r²SCAN run on PbCs2Cl2At2 (I4/mmm), neutral vacancy on the Cl sublattice (VCl), 35 atoms per supercell, pure elements as reference finished: energy of formation = 3.56 eV
HSE06 run on AgAuMg2Ba (I4mm), (100) surface plane, film thickness 8.9 Å finished: work function = 3.24 eV
LDA run on MnO2 (Fd-3m), neutral F at an interstitial site (F_{i}), cell size N_atoms = 24 (remark: not the ground state) finished: theoretical gap between the highest occupied and lowest unoccupied levels = 0.045 eV
r²SCAN run on Sn5PbS6 (C2/m) finished: theoretical band-gap energy = 0.00 eV